DFT results

[RPBE] diffusion of magnesium along a Σ7 (321)[-111] symmetrical tilt grain boundary in face-centered cubic rhodium (remark: the same calculation in r2SCAN missed its lab check): Mg_Rh–V_Rh pair migration barrier along [-111] = 1.17 eV, Mg_Rh–V_Rh pair migration barrier along [1-45] = 1.46 eV, migration energy of the Mg interstitial or interstitialcy along [-111] = 1.46 eV, migration energy of the Mg interstitial or interstitialcy along [1-45] = 1.46 eV